Calculated properties

Co₃Al₄ (R3̄m), (0001)-oriented surface, 6.4 Å film / PBEsol+DMFT / calculated band gap 0.00 eV
SrPt₃Ga₄ (P4/mmm), Ni on the Pt site (5-fold site), 16.7% Ni / r²SCAN / density of states within about 0.4 eV of the Fermi level 0.440 states/eV per atom
In₃GaAl₄Sb₃As₅ (Pm) / MACE-MPA-0 (machine-learned potential) / shear modulus (Hill average) 24.78 GPa / Young's modulus (Hill average) 64.45 GPa / highest zone-centre vibration of the computed cell 330.6 cm⁻¹ / energy of mixing from In3GaAl4Sb8 and In3GaAl4As8 in the Pm structure 17.33 meV/atom / Poisson's ratio (Hill average) 0.301 / Vickers hardness (empirical estimate) 3.741 GPa
Y₃Pt₂Ni (P4/mmm), (101)-oriented surface, 13.0 Å film / GGA-PBEsol / density of states within about 0.2 eV of the Fermi level 0.708 states/eV per atom
Cs2AuMnBr6 (I4/mmm), neutral Au-on-Cs antisite, 30-atom cell / r2SCAN+rVV10 / net spin moment of the cell 12 μB / largest spin moment on one atom 4.010 μB
ScAg₃Zn₂ (P6₃/mmc), (101̄0)-oriented surface, 7.7 Å film / GGA-PBEsol / density of states within about 0.2 eV of the Fermi level 0.570 states/eV per atom
MnGaSn (I4/mmm), (001)-oriented surface, 6.1 Å film / HSE / magnetic moment 1.27 μB/atom
ramsdellite-type titania, Te on the Ti site, 1 in 16 / GFN1-xTB (tight binding) / calculated widest gap near the Fermi level 1.378 eV / calculated gap between filled and empty levels 1.378 eV [expt.: undoped TiO2 (phase not stated): band gap = 3.0 eV (298 K)]